Computed values

- SrAgF$_4$ (space group I4/mcm, No. 140): DFT-r2SCAN E$_{form}$ -2.80 eV/atom
- Sr2NCl (space group R-3m): DFT-r2SCAN E$_{form}$ -1.68 eV/atom
- Ca$_3$CoMnO$_6$ (space group C2/c, No. 15): r²SCAN+U E$_{form}$ -2.62 eV/atom
- RbCd(CO$_3$)F (space group P$\bar{6}$c2, No. 188): DFT-r2SCAN E$_{form}$ -1.93 eV/atom